When C₄H₂₀B₂₀Te₄ [P1̄] is calculated with r2SCAN+rVV10, the ratio of bulk to shear moduli (K/G) is 1.66, the vl is 2.92 km/s, the shear wave velocity is 1.69 km/s, the average speed of sound is 1.87 km/s, the Debye temperature θD is 249 K and the lower limit of lattice thermal conductivity is 0.70 W/mK.